Simulation summary

## InGa3As4 (P-4m2)
GFN1-xTB (tight binding) results
bulk modulus: 60 GPa

## MgZnO2 (P-4m2), (001) biaxial strain, ε = -1.5%
DFT (PBE) results
energy relative to the unstrained cell: 1.899 meV/atom
mean in-plane stress, positive in tension: -1.623 GPa

## CuV2S4 (Fd-3m), at 6 GPa
HSEsol results
calculated band gap: 0.0 eV
observed: CuV2S4 (spinel, Fd-3m) at ambient pressure: band gap 0 eV (a metal, no gap)

## VW4Ge3Si7 (Cm)
DFT (PBEsol) results
mean distance from the V site to its 10 nearest neighbours: 2.606 Å

## K6TaNbO16 (C2), (001) biaxial strain, ε = -3%
HSE06@PBE results
calculated smallest direct gap: 5.357 eV

## ZrSe2, 2D slab
DFT (PBEsol) results
remark: without LO-TO splitting
highest zone-center phonon frequency: 257 cm⁻¹

## CaBaHf2O6 (P4/mmm)
r2SCAN meta-GGA results
mean electron effective mass: 0.50 electron masses

## PdSe (Fm-3m)
DFT (PBEsol) results
formation energy: -0.2 eV per atom